Computed values

According to BLYP, PtNi4 (I4/m) has a mean density of states in a window of roughly ±0.2 eV centred on E$_{F}$ of 1.462 states/eV per atom, a spin polarization around the Fermi energy of -74.19 % and a maximum site-projected spin moment of 0.643 Bohr magnetons.

According to GGA-PBEsol, Cd$_{4}$ZnGaN$_{2}$ (No. 187) has a mean density of states in a window of roughly ±0.2 eV centred on E$_{F}$ of 0.396 states/eV per atom.